Computed values

4H-SiC (P63mc), F on C's site next to Ti on Si's site, 4H polytype, charge -1, on the C site with 4 Si at 1.89 Å and the Si site with 4 C at 1.89 to 1.90 Å
functional: r2SCAN
remark: such values missed their lab check; the frozen core may make Si's shifts 10 to 20% too large
initial-state Si 2p binding-energy shift from the perfect crystal (one atom 3.4 Å from the defect's centre, the higher in value of 2 sorts there): -0.41 eV

α-quartz SiO2 (P3221), Hf on Si's site next to interstitial Li, charge +1
functional: r2SCAN
remark: such values missed their lab check
initial-state Si 2p binding-energy shift from the perfect crystal (one atom 4.0 Å from the defect's centre): 1.18 eV
initial-state Si 2p binding-energy shift from the perfect crystal (one atom 4.1 Å from the defect's centre, the lower in value of 2 sorts there): 0.92 eV
initial-state Si 2p binding-energy shift from the perfect crystal (one atom 4.1 Å from the defect's centre, the higher in value of 2 sorts there): 0.98 eV
initial-state O 1s binding-energy shift from the perfect crystal (mean over 2 atoms 5.1 Å from the defect's centre): 0.95 eV